First-principles data

Task: estimate the DFT (r2SCAN) result for elpasolite Cs2NaYF6.
Answer: bulk modulus 38 GPa